compound & case & method & remark & result \\
\hline
Er3Si5 on AlSb(110) & - & r²SCAN & - & interface energy per unit area -0.10 J/m2 \\
F-43m InAs(110) on Fm-3m K2O(110) & - & r2SCAN+rVV10 & - & work of separation W$_{sep}$ 1.24 J/m2; d$_{min}$ (film–substrate) 2.13 angstrom; potential step due to the interface dipole 3.65 eV \\
copper tantalum sulfide (100) (P-43m) covered by potassium triselenide (010) (Cmc2$_1$) & - & r2SCAN+rVV10 & - & d$_{min}$ (film–substrate) 2.27 angstrom \\
Ca$_4$Bi$_2$O (001) (I4/mmm) covered by discandium carbide (10-10) (P-3m1) & - & r2SCAN+rVV10 & this method failed a lab check: work of separation & work of separation W$_{sep}$ 1.00 J/m2 \\
indium nitride (11-20) (P6$_3$mc) covered by cobalt chromite (100) (Fd-3m) & - & r2SCAN+rVV10 & - & work of separation W$_{sep}$ 2.47 J/m2; d$_{min}$ (film–substrate) 1.91 angstrom; potential step due to the interface dipole 1.16 eV \\
Al0.25Ga0.75P/In0.0625Al0.9375P on GaP(001) & - & HSE06+SOC & - & conduction-band edge of the second layer above that of the first layer -0.427 eV; valence-band edge of the first layer above that of the second layer 0.351 eV; computed energy gap of the first layer 2.226 eV; computed energy gap of the second layer 2.150 eV \\
Bi$_2$Al$_4$O$_9$ (010) (Pbam) covered by BST50 (100) (I4mm) [perovskite (110)] & - & r2SCAN+rVV10 & - & d$_{min}$ (film–substrate) 2.30 angstrom \\
P-4m2 AlInAs2(100) [zincblende (110)] on F-43m LiAlSi(110) & - & r2SCAN+rVV10 with HSE06 band edges & - & valence-band edge of the film above that of the substrate -0.86 eV; conduction-band edge of the film above that of the substrate 0.07 eV \\
ZrPt3 on AlAs(110) & - & r2SCAN with HSE06 band edges & this method failed its lab check & Schottky barrier Φ$_n$ 0.68 eV; Schottky barrier Φ$_p$ 1.31 eV \\
chromium nitride (100) (Fm-3m) covered by titanium nitride (100) (Fm-3m) & - & r2SCAN+rVV10 & this method failed a lab check: work of separation & work of separation W$_{sep}$ 3.62 J/m2 \\
vanadium/InGaP$_2$ (110) stack & - & r2SCAN with HSE06 band edges & this method failed a lab check: a barrier's change between two contacts on one III–V crystal; this method failed a lab check: a barrier's change between two nitrides or other such compounds on Si or Ge & Schottky barrier Φ$_n$ 0.89 eV; Schottky barrier Φ$_p$ 0.84 eV \\
Pm-3n V3Sn(110) on Pm-3m RuAl(110) & - & r2SCAN+rVV10 & - & work of separation W$_{sep}$ 5.50 J/m2; d$_{min}$ (film–substrate) 2.24 angstrom; work function of the film minus that of the substrate -0.97 eV \\
aluminum antimonide/Al$_{0.5}$Ga$_{0.5}$Sb heterojunction, pseudomorphic on GaSb(001) & - & HSE06+SOC & - & conduction-band edge of the second layer above that of the first layer -0.043 eV; valence-band edge of the first layer above that of the second layer -0.229 eV; computed energy gap of the first layer 1.456 eV; computed energy gap of the second layer 1.184 eV \\
As substituting for Si at the C49-TiSi$_2$(021)/Si(110) interface & incorporated dose: 1.19x10^14 at/cm2 & HSE & the contact is strongly strained; the reference site may not be converged; an idealized interface; the same calculation in r2SCAN failed its lab check & E(impurity at interface) − E(impurity in bulk Si) -1.21 eV; difference in dopant formation energy, interface minus bulk C49-TiSi$_2$ -0.94 eV; partitioning energy of the impurity between C49-TiSi$_2$ and Si, referenced to bulk Si -0.27 eV \\
zinc telluride (110) (F-43m)/cadmium sulfide (110) (F-43m) & - & r2SCAN+rVV10 with dielectric-dependent hybrid r2SCAN band edges & this method missed its lab check & conduction-band edge of the film above that of the substrate 1.15 eV \\
strontium metatantalate (100) (Pnma) covered by vanadium aluminum carbide (0001) (P6$_3$/mmc) & - & r2SCAN+rVV10 & this method failed a lab check: work of separation & work of separation W$_{sep}$ 1.90 J/m2 \\
amorphous Hf0.7Sm0.3O1.85 on 4H-SiC & - & r²SCAN & a learned potential made the glass & mass density of the insulator 8.267 g cm⁻³; ion-clamped dielectric constant of the insulator 3.978 \\
AlGaAs$_2$ (100) (P-4m2) [zincblende (110)]/silicon (110) (Fd-3m), lattice match 2 & - & HSE & not checked against measurements & valence-band edge of the film above that of the substrate -0.21 eV; conduction-band edge of the film above that of the substrate 0.43 eV \\
2L-GePSe & - & r2SCAN+rVV10 & - & out-of-plane interlayer stiffness 42.4 GPa/nm; tangential interface stiffness (K$_t$) 19.6 GPa/nm; interlayer gap measured between outermost atom centers 2.577 angstrom \\
crystalline Ir3Ti on amorphous Al2O3 & - & r2SCAN with HSE06 band edges & a learned potential made the glass; doubtful & Schottky barrier Φ$_p$ 3.696 eV \\
antimony (0001)/rhombohedral perovskite-type lanthanum aluminate (11−20) & - & r2SCAN+rVV10 & - & equilibrium interface separation d$_{eq}$ 2.58 angstrom \\
barium peroxide (001) (I4/mmm) covered by calcium fluoride (110) (Fm-3m) & - & r2SCAN+rVV10 & - & work of separation W$_{sep}$ 0.88 J/m2; d$_{min}$ (film–substrate) 2.28 angstrom; potential step due to the interface dipole -0.35 eV \\
interface between a-Zr$_{0.7}$Al$_{0.3}$O$_{1.85}$ and germanium & - & r²SCAN & a learned potential made the glass; this method failed its lab check & mass density of the insulator 4.710 g cm⁻³; ion-clamped dielectric constant of the insulator 4.056 \\
Si→Ge substitution at the TiSi(101)/Si(001) junction interface & incorporated dose: 1.69x10^14 at/cm2 & HSE & an idealized interface; the same calculation in r2SCAN failed its lab check & site energy w.r.t. the main interface site (substitutional, bulk-like Si) 0.07 eV; energy at the substitutional site in the third Si atomic layer relative to the main interface site 0.06 eV; relative energy (Si site in the 2nd Si atomic layer vs. main interface site) 0.04 eV; energy change on moving the impurity from the main interface site to the Si site in the first atomic layer of TiSi 0.00 eV; substitutional impurity energy on the silicon site in the bulk region of TiSi, referenced to the principal interface site 0.42 eV \\
gallium arsenide/Si$_{0.0625}$Ge$_{0.9375}$ heterojunction, pseudomorphic on GaAs(110) & - & HSE06+SOC & - & valence-band edge of the first layer above that of the second layer -0.537 eV; computed energy gap of the first layer 1.304 eV; computed energy gap of the second layer 0.736 eV \\
iridium (111)/wurtzite-type gallium nitride (10−10) & - & r2SCAN+rVV10 & this method failed its lab check & work of separation W$_{sep}$ 2.32 J/m2; W$_{adh}$ (upper limit 2 × metal surface energy) 2.32 J/m2; wetting angle θ 102 deg \\
Zr$_5$Al$_3$C (10-10) (P6$_3$/mcm) on top of lead sesquioxide (10-1) (P2$_1$/c) & - & r2SCAN+rVV10 with HSE06 band edges & this method failed a lab check: a barrier's change between two metals on one substrate & Schottky barrier Φ$_n$ 0.04 eV; Schottky barrier Φ$_p$ 1.95 eV \\
nickel (111)/B-type pentoxide-type tantalum pentoxide (111) & - & r2SCAN+rVV10 & this method failed a lab check: a work of adhesion's change between two substrates & work of separation W$_{sep}$ 1.31 J/m2; W$_{adh}$ (upper limit 2 × metal surface energy) 1.31 J/m2; wetting angle θ 118 deg \\
P-4m2 HgCdTe2(001) [zincblende (100)] on I4/mmm Ba2SnO4(001) & - & r2SCAN+rVV10 with HSE06 band edges & - & valence-band edge of the film above that of the substrate 1.02 eV; conduction-band edge of the film above that of the substrate -2.96 eV \\
SiGe (110) (F-43m) covered by lanthanum disilicate (011) (P2$_1$/c) & - & r2SCAN+rVV10 & - & work of separation W$_{sep}$ 0.77 J/m2; d$_{min}$ (film–substrate) 1.70 angstrom; potential step due to the interface dipole -2.27 eV \\
indium monoselenide (0001) (R3m) covered by In$_4$Sn$_3$O$_{12}$ (001) (P-1) & - & r2SCAN+rVV10 & - & work of separation W$_{sep}$ 0.32 J/m2; d$_{min}$ (film–substrate) 2.86 angstrom; potential step due to the interface dipole 0.49 eV \\
zinc germanium arsenide (101) (I-42d) covered by chromium aluminum carbide (10-10) (P6$_3$/mmc) & - & r2SCAN+rVV10 & this method failed a lab check: work of separation & work of separation W$_{sep}$ 1.51 J/m2 \\